Calculated properties

Hf4NbGe4 in Pnma (element: Ge) was studied in PBEsol, harmonic, where its Ge RMS thermal displacement per Cartesian direction at 298 K from PBEsol equals 0.0676 Å.